{"formula": "monoclinic Ag1 Al1 Cd1 Te3", "sg": "No. 8", "case": "iron replacing aluminum", "xc": "DFT-HSE06", "transition level above valence band (0/-1) [eV]": 0.01, "transition level below conduction band (0/-1) [eV]": 1.32}
{"formula": "smithsonite (ZnCO3)", "sg": "No. 167", "case": "fluorine replacing oxygen", "xc": "r2SCAN with HSE06 band edges", "transition level above valence band (+1/0) [eV]": 3.94, "transition level below conduction band (+1/0) [eV]": 1.89, "transition level above valence band (0/-1) [eV]": 4.25, "transition level below conduction band (0/-1) [eV]": 1.57}
{"formula": "rutile SnO2", "sg": "No. 136", "case": "complex formed by tantalum replacing tin and nitrogen replacing oxygen", "xc": "PBE0", "transition level above valence band (+1/0) [eV]": 1.93}
{"formula": "tetragonal BaTiO3", "sg": "P4mm", "case": "N on O's site, site 2c at 0.5 0 0.52", "xc": "r2SCAN with HSE06 band edges", "remark": "By its imaginary polar vibration the perfect crystal would distort at 0 K, and these numbers are for the undistorted form", "transition level above valence band (+3/+2) [eV]": 1.17, "transition level below conduction band (+3/+2) [eV]": 2.14, "transition level above valence band (0/-1) [eV]": 1.47, "transition level below conduction band (0/-1) [eV]": 1.84}
{"formula": "triclinic Ge2 Mg1 O5", "sg": "No. 2", "case": "germanium interstitial", "xc": "r2SCAN with HSE06 band edges", "transition level above valence band (+2/0) [eV]": 3.51, "transition level below conduction band (+2/0) [eV]": 1.15}
{"formula": "monoclinic Mg3 O4 Zn1", "sg": "No. 8", "case": "hydrogen in an interstitial position", "xc": "DD-RSH-CAM", "transition level above valence band (+1/-1) [eV]": 5.35, "transition level below conduction band (+1/-1) [eV]": 1.05}
{"formula": "monoclinic Al2 As4 Ca3", "sg": "No. 15", "case": "lithium replacing calcium, frac. coords [0.12, 0.37, 0.98], Wyckoff symbol 8f", "xc": "DFT-HSE06", "transition level above valence band (0/-1) [eV]": 0.01, "transition level below conduction band (0/-1) [eV]": 1.72}
{"formula": "tetragonal O4 Pd1 Ti1", "sg": "No. 109", "case": "titanium interstitial", "xc": "r2SCAN with HSE06 band edges", "remark": "further charges may be stable", "transition level above valence band (+4/+2) [eV]": 1.42, "transition level below conduction band (+4/+2) [eV]": 0.74}
{"formula": "orthorhombic carnegieite NaAlSiO4", "case": "vanadium replacing aluminum, site 4a: 0.22 0.55 -0.0", "xc": "DD-RSH-CAM", "transition level above valence band (+2/+1) [eV]": 1.89, "transition level below conduction band (+2/+1) [eV]": 7.78, "transition level above valence band (+1/0) [eV]": 3.84, "transition level below conduction band (+1/0) [eV]": 5.83, "transition level above valence band (0/-1) [eV]": 7.75, "transition level below conduction band (0/-1) [eV]": 1.92}
{"formula": "hexagonal B1 Bi3 O9 Te1", "sg": "No. 173", "case": "bismuth vacancy defect", "xc": "r2SCAN with HSE06 band edges", "remark": "further charges may be stable", "transition level above valence band (-2/-3) [eV]": 1.37, "transition level below conduction band (-2/-3) [eV]": 2.66}
{"formula": "α-Al2O3", "sg": "No. 167", "case": "complex formed by lanthanum replacing aluminum and carbon replacing aluminum", "xc": "DFT-r2SCAN", "transition level above valence band (+2/+1) [eV]": 0.53, "transition level above valence band (+1/0) [eV]": 3.61, "transition level above valence band (0/-1) [eV]": 4.22, "transition level above valence band (-1/-2) [eV]": 4.97}
{"formula": "monoclinic Na2 O5 Te2", "sg": "No. 15", "case": "hydrogen in an interstitial position", "xc": "r2SCAN with HSE06 band edges", "remark": "further charges may be stable", "transition level above valence band (+1/-1) [eV]": 2.98, "transition level below conduction band (+1/-1) [eV]": 1.11}
{"formula": "olivine-type Mg2GeS4", "case": "germanium-on-sulfur antisite defect, 8d site (0.17, 0.52, 0.25)", "xc": "DD-RSH-CAM", "remark": "further charges may be stable", "transition level above valence band (+4/+3) [eV]": 0.41, "transition level below conduction band (+4/+3) [eV]": 3.85, "transition level above valence band (+3/+2) [eV]": 1.33, "transition level below conduction band (+3/+2) [eV]": 2.93, "transition level above valence band (+2/+1) [eV]": 1.69, "transition level below conduction band (+2/+1) [eV]": 2.57}
{"formula": "monoclinic HfO2", "sg": "P21/c", "case": "S on O's site next to Zr on Hf's site", "xc": "DFT-r2SCAN", "remark": "S_O–Zr_Hf(+6) has rearranged away from the named sites; S_O–Zr_Hf(+6) may not be converged", "transition level above valence band (+6/+4) [eV]": 0.17}
{"formula": "alpha-PtO2", "sg": "No. 186", "case": "nitrogen replacing oxygen, Wyckoff site 2b, x = 1/3, y = 2/3, z = 0.39", "xc": "DFT-HSE06", "transition level above valence band (0/-1) [eV]": 1.91, "transition level below conduction band (0/-1) [eV]": 1.13}
{"formula": "orthorhombic Bi2 Cu1 K1 S4", "sg": "No. 36", "case": "potassium-on-bismuth antisite defect, site 4a: 0 0.38 0.83", "xc": "r2SCAN with HSE06 band edges", "remark": "further charges may be stable", "transition level above valence band (-1/-2) [eV]": 0.34, "transition level below conduction band (-1/-2) [eV]": 1.16}
{"formula": "GeO", "sg": "Pca21", "case": "N on O's site", "xc": "DFT-HSE06", "remark": "further charges may be stable", "transition level above valence band (0/-1) [eV]": 0.38, "transition level below conduction band (0/-1) [eV]": 2.34}
{"formula": "rhombohedral B2 Bi1 Lu1 O6", "sg": "No. 148", "case": "boron vacancy defect", "xc": "DFT-HSE06", "remark": "further charges may be stable", "transition level above valence band (+2/+1) [eV]": 0.62, "transition level below conduction band (+2/+1) [eV]": 4.63, "transition level above valence band (+1/-1) [eV]": 1.58, "transition level below conduction band (+1/-1) [eV]": 3.67, "transition level above valence band (-1/-3) [eV]": 1.89, "transition level below conduction band (-1/-3) [eV]": 3.36}
{"formula": "hexagonal Ag1 Al2 Cu1 O4", "sg": "No. 187", "case": "erbium replacing silver", "xc": "DFT-HSE06", "remark": "further charges may be stable; 4f levels left out", "transition level above valence band (+2/+1) [eV]": 0.96, "transition level below conduction band (+2/+1) [eV]": 1.38, "transition level above valence band (+1/0) [eV]": 1.50, "transition level below conduction band (+1/0) [eV]": 0.84}
{"formula": "beta-Ga2O3", "sg": "C2/m", "case": "interstitial Co", "xc": "r2SCAN with HSE06 band edges", "remark": "further charges may be stable", "transition level above valence band (+1/0) [eV]": 4.03, "transition level below conduction band (+1/0) [eV]": 0.15}
{"formula": "tetragonal Ag1 In1 Mg2 Se4", "sg": "No. 121", "case": "hydrogen in an interstitial position", "xc": "r2SCAN+rVV10 with HSE06 band edges", "transition level above valence band (+1/-1) [eV]": 1.60, "transition level below conduction band (+1/-1) [eV]": 0.61}
{"formula": "alpha-quartz SiO2", "sg": "No. 154", "case": "complex formed by nitrogen replacing oxygen and hafnium replacing silicon", "xc": "PBE0", "remark": "Hf_Si–N_O(+3) may not be converged", "transition level above valence band (+3/+2) [eV]": 0.63}
{"formula": "SrGa2O4", "sg": "P21/c", "case": "O vacancy, site 4e at 0.23 0.75 0.29", "xc": "DFT-HSE06", "remark": "further charges may be stable", "transition level above valence band (+2/0) [eV]": 2.84, "transition level below conduction band (+2/0) [eV]": 2.10}
{"formula": "rhombohedral Cd4 Mg1 Te5", "sg": "No. 160", "case": "hydrogen in an interstitial position", "xc": "r2SCAN+rVV10 with HSE06 band edges", "transition level above valence band (+1/-1) [eV]": 0.94, "transition level below conduction band (+1/-1) [eV]": 0.85}
{"formula": "wurtzite-stannite Cu2ZnGeS4", "sg": "Pmn21", "case": "Sb on Ge's site", "xc": "DFT-HSE06", "transition level above valence band (+1/0) [eV]": 0.78, "transition level below conduction band (+1/0) [eV]": 0.99, "transition level above valence band (0/-1) [eV]": 1.11, "transition level below conduction band (0/-1) [eV]": 0.66}
{"formula": "half-Heusler TaRuSb", "case": "tellurium replacing antimony", "xc": "DFT-HSE06", "remark": "further charges may be stable", "transition level above valence band (+1/0) [eV]": 1.29, "transition level below conduction band (+1/0) [eV]": 0.00}
{"formula": "monoclinic As4 Ba3 Si2", "sg": "No. 15", "case": "arsenic vacancy defect, frac. coords [0.24, 0.43, 0.25], Wyckoff symbol 8f", "xc": "r2SCAN+rVV10 with HSE06 band edges", "remark": "further charges may be stable", "transition level above valence band (+3/+1) [eV]": 0.18, "transition level below conduction band (+3/+1) [eV]": 1.14, "transition level above valence band (+1/0) [eV]": 1.31, "transition level below conduction band (+1/0) [eV]": 0.02}
{"formula": "alpha-SnO", "case": "oxygen divacancy", "xc": "DFT-HSE06", "transition level above valence band (+2/0) [eV]": 0.26, "transition level below conduction band (+2/0) [eV]": 0.36}
{"formula": "rhombohedral As2 K4 Zn1", "sg": "No. 166", "case": "potassium-on-zinc antisite defect", "xc": "DFT-HSE06", "transition level above valence band (+2/+1) [eV]": 0.52, "transition level below conduction band (+2/+1) [eV]": 0.91, "transition level above valence band (+1/0) [eV]": 1.27, "transition level below conduction band (+1/0) [eV]": 0.16}
{"formula": "CaZn2As2", "sg": "P-3m1", "case": "O on As's site", "xc": "r2SCAN with HSE06 band edges", "transition level above valence band (+1/-1) [eV]": 0.56, "transition level below conduction band (+1/-1) [eV]": 0.72}
{"formula": "rhombohedral Cd4 Mg1 S5", "sg": "No. 160", "case": "thulium replacing cadmium, site 3a: 0 0 0.8", "xc": "r2SCAN+rVV10 with HSE06 band edges", "remark": "4f levels left out", "transition level above valence band (+1/0) [eV]": 2.35, "transition level below conduction band (+1/0) [eV]": 0.04}
{"formula": "orthorhombic GeS", "sg": "No. 62", "case": "gallium replacing germanium", "xc": "r2SCAN+rVV10 with HSE06 band edges", "transition level above valence band (+1/0) [eV]": 0.34, "transition level below conduction band (+1/0) [eV]": 1.35, "transition level above valence band (0/-1) [eV]": 0.64, "transition level below conduction band (0/-1) [eV]": 1.05}